Computed values

Formula	Space group	Case	Method	Remark	Result
carborundum	F-43m	constant hydrostatic P = −2 GPa, tension ∥ [100], other σij relaxed, σ and ε referenced to the state under P alone	DFT-r2SCAN	-	stiffness of the softest long-wavelength acoustic mode at a tensile strain of 30% 22.6 GPa
diamond(111) fully terminated by H, one per top-layer C atom	-	etch step (*C)3CH + O(g) → (*C)3C• + OH(g) (O• taking H), 0.88 nm² surface cell	r2SCAN+rVV10	other bonds change too	ZPE(separated products) − ZPE(separated reactants) -0.11 eV
rutile tin(IV) oxide	-	nearest-neighbor Zn_Sn–Ta_Sn pair, global-minimum configuration found for each charge state	DD-r2SCAN	the supercell may bias an open shell's anisotropy; not checked against measurements	P_min (q = +1, EF at VBM), lowest principal value of the elastic dipole tensor Pij (P > 0 for expansion) -0.1 eV; intermediate principal double-force moment of the defect (elastic dipole, positive = expansive), charge +1, Fermi level at the top of the valence band 0.5 eV; largest principal value of the elastic dipole tensor in charge state +1 with the Fermi level at the VBM (positive for lattice expansion) 3.7 eV
Ge at the Cu(111)/Ta2N(0001) coincidence interface (trigonal Ta2N, Ta-terminated)	-	area per solute 0.72 nm², supercell with 13:9 surface cells, rotation angle 13.9°, in-plane strains in Ta2N of -1.2% and -1.2%	DFT-r2SCAN	this method missed its lab check; an idealized interface, with no sites tried inside the Ta2N; the conductor would break within itself first	solute-induced change in the work of separation per solute atom in the Rice-Wang model, solute on the Ta2N side after fracture (negative = embrittling) -0.65 eV; ΔW_sep (solute on the Ta2N fracture surface) -0.14 J/m²